compound, case, functional, remark, interatomic distance between bonded O and Zn atoms [angstrom], interatomic distance between bonded O and Ga atoms [angstrom], O–Si bond length to the adsorbate [angstrom]
a-InGaZnO4 functionalized with OH at 6.9 groups/nm², "surface O atom (bonded to Zn and Ga, and to Si of the adsorbate; 0.5 Å below the adsorbate-free surface's top heavy atom) beside reacted Si2Cl6 (split into Cl5Si2 (on O) and Cl (on Ga)), at a coverage of 0.86/nm²", r²SCAN+rVV10, "one small patch, and a learned potential made the glass; the surface is metastable, as it has a lower form; other products may be lower", 1.96, 2.03, 1.61